Calculated properties

- Ba3B2As4 (P212121): PBEsol longest distance from B to its first shell of neighbours 1.874 Å
- B<sub>3</sub>Sb<sub>2</sub>As (Imm2): PBEsol longest distance from B to its first shell of neighbours 2.271 Å
- MoCoB (Pnma): PBE longest distance from B to its first shell of neighbours 2.423 Å
- MoCo2B4 (Immm), +3% biaxial strain in the (010) plane: PBEsol longest distance from B to its first shell of neighbours 2.048 Å, strain normal to the (010) plane -2.142 %
- AlBP<sub>2</sub> (Pm), -0.5% uniaxial strain along [001]: PBE longest distance from B to its first shell of neighbours 2.213 Å, mean transverse strain 0.099 %
- GaB<sub>3</sub>N<sub>2</sub>P<sub>2</sub> (Cm), +1% biaxial strain in the (001) plane: PBE+D3(BJ) longest distance from B to its first shell of neighbours 1.676 Å, strain normal to the (001) plane -0.540 %
- CrWB<sub>2</sub> (Amm2), -1.2% biaxial strain in the (100) plane: LDA longest distance from B to its first shell of neighbours 1.794 Å, strain normal to the (100) plane 0.821 %
- Cr<sub>3</sub>AlB<sub>4</sub> (Pmmm), +1.5% uniaxial strain along [010]: PBEsol longest distance from B to its first shell of neighbours 1.743 Å, mean transverse strain -0.322 %
- AlB<sub>3</sub>N<sub>4</sub> (Pmm2), at 3 GPa: PBE+D3(BJ) longest distance from B to its first shell of neighbours 1.582 Å, change in volume -6.777 %
- Ti5NiBSi2 (Amm2), -1% biaxial strain in the (001) plane: PBEsol longest distance from B to its first shell of neighbours 2.445 Å, strain normal to the (001) plane 0.844 %
- ScGaB<sub>2</sub>N<sub>4</sub> (Amm2), +1% uniaxial strain along [010]: PBEsol longest distance from B to its first shell of neighbours 1.719 Å, mean transverse strain -0.200 %
- cobalt monoboride (Pnma), +1.6% biaxial strain in the (001) plane: LDA longest distance from B to its first shell of neighbours 2.141 Å, strain normal to the (001) plane -1.313 %
- AlB<sub>5</sub>P<sub>6</sub> (Amm2), at 3 GPa: PBE+D3(BJ) longest distance from B to its first shell of neighbours 1.933 Å, change in volume -7.658 %
- Ti<sub>4</sub>B<sub>3</sub>C (Pm), +1.6% biaxial strain in the (001) plane: PBE longest distance from B to its first shell of neighbours 1.797 Å, strain normal to the (001) plane -0.765 %
- ZnB2CSi (Pmn2_1), at 4.5 GPa: PBEsol longest distance from B to its first shell of neighbours 2.066 Å, change in volume -8.076 %
- AlB<sub>2</sub>N<sub>3</sub> (Fmm2): rev-vdW-DF2 longest distance from B to its first shell of neighbours 1.516 Å
- Re3B (Cmcm), -1% uniaxial strain along [100]: PBEsol longest distance from B to its first shell of neighbours 2.231 Å, mean transverse strain 0.336 %
- B27 iron monoboride, +0.75% uniaxial strain along [010]: PBE longest distance from B to its first shell of neighbours 1.799 Å, mean transverse strain -0.277 %
- Y3ReB7 (Cmcm): PBEsol longest distance from B to its first shell of neighbours 1.988 Å
- monoclinic Ni<sub>4</sub>B<sub>3</sub>, +1% biaxial strain in the (100) plane: PBE longest distance from B to its first shell of neighbours 2.131 Å, strain normal to the (100) plane -0.702 %
- FeCoB<sub>2</sub> (Pmn2<sub>1</sub>), -0.75% biaxial strain in the (001) plane: PBE longest distance from B to its first shell of neighbours 1.804 Å, strain normal to the (001) plane 0.646 %
- In<sub>2</sub>BSbAs<sub>2</sub> (Imm2): PBEsol longest distance from B to its first shell of neighbours 2.076 Å
- Fe<sub>2</sub>NiB<sub>3</sub> (Cmcm), -3% biaxial strain in the (001) plane: PBE longest distance from B to its first shell of neighbours 2.176 Å, strain normal to the (001) plane 3.217 %
- SbBN<sub>2</sub> (Pmmn), at 4.5 GPa: rev-vdW-DF2 longest distance from B to its first shell of neighbours 1.517 Å, change in volume -5.008 %
- Sc<sub>3</sub>YB<sub>2</sub>N<sub>6</sub> (Cm), -2% biaxial strain in the (100) plane: PBEsol longest distance from B to its first shell of neighbours 1.355 Å, strain normal to the (100) plane 1.384 %
- MnCoB2 (Pmn21), -2.4% uniaxial strain along [001]: PBE longest distance from B to its first shell of neighbours 1.821 Å, mean transverse strain 0.742 %
- Ir<sub>2</sub>B<sub>3</sub> (C2/m), -1.5% uniaxial strain along [001]: r2SCAN longest distance from B to its first shell of neighbours 2.281 Å, mean transverse strain 0.551 %
- Al<sub>3</sub>B<sub>5</sub>N<sub>8</sub> (Pmm2), at 2 GPa: rev-vdW-DF2 longest distance from B to its first shell of neighbours 1.633 Å, change in volume -5.015 %
- GaAlB2N4 (Cm), +3% uniaxial strain along [001]: PBEsol longest distance from B to its first shell of neighbours 1.718 Å, mean transverse strain -0.644 %
- CoNi<sub>3</sub>B<sub>2</sub> (Fmm2), +0.75% biaxial strain in the (001) plane: PBE longest distance from B to its first shell of neighbours 2.152 Å, strain normal to the (001) plane -0.560 %
- B<sub>2</sub>NP (Cmm2), at 1 GPa: r2SCAN+D3(BJ) longest distance from B to its first shell of neighbours 1.548 Å, change in volume -3.397 %
- yttrium metaborate (Ibam), -1.2% biaxial strain in the (100) plane: r2SCAN longest distance from B to its first shell of neighbours 1.458 Å, strain normal to the (100) plane 0.832 %